Computed values

- F1 La1 P1 Rh1(101) surface (P4/nmm, no. 129), 10.7 Å film: HSE06 N(E) within ~0.2 eV of EF 0.180 states/eV per atom
- La₆IrSn₂ intermetallic (P6̄2m, no. 189), (101̄0) surface, 7.3 Å film: PBEsol surface formation energy 0.97 J/m²
- Hf1 S2 Se2 Ta1 (C2/m, no. 12): r2SCAN+rVV10+SOC cell volume per atom 22.3 Å³/atom
- Ba₂SnBi₂ intermetallic (Cc, no. 9), lanthanum atom occupying a barium lattice site (7-fold site), 1 in 12: PBEsol substitutional energy 0.37 eV
- As7 In8 Sb1 (I4̄2m, no. 121), neutral arsenic monovacancy (site 2 of 3), 32-atom cell: r2SCAN mean outward NN displacement Δr around the defect -0.210 Å, maximum atomic displacement in the host lattice 0.265 Å
- Cs2NaFeBr6 (I4/mmm), Ra substituting for Cs, 1 in 6: HSE06 (remark: not the ground state; doubtful: the cell's symmetry or starting geometry may have kept it from a lower structure) computed largest eigenvalue gap in the neighborhood of the Fermi level 1.072 eV, computed gap between the highest occupied and lowest unoccupied levels 0.000 eV
- Ni₂VP₃ (nickel vanadium phosphide) (Pmc2₁, no. 26): MACE-MPA-0 (machine-learned potential) ΔHf -0.57 eV per atom
- LaFeF₆ (lanthanum iron fluoride) (Fm3̄m, no. 225), (001) surface, 4.3 Å film: HSE06 computed band gap Eg 4.24 eV
- Mg3Sc4Se8 (C2/m), Sn substituting for Mg (site 1 of 2), 1 in 6: PBEsol N(E) within ~0.4 eV of EF 0.327 states/eV per atom
- ZrNi₄In intermetallic (F4̄3m, no. 216), cobalt atom occupying a nickel lattice site, 1 in 16: PBEsol substitutional energy 0.28 eV
- Hf2 S4 Te2 Zr1 (P3m1, no. 156), neutral hafnium-on-zirconium antisite, 36-atom cell, from the pure elements: r2SCAN (remark: doubtful: it includes the strain energy of another functional's geometry) formation enthalpy 0.11 eV
- BaMnAs2O8 (C2/m), (110) surface, 8.9 Å film: HSE06 (remark: not the ground state) computed band gap Eg 3.41 eV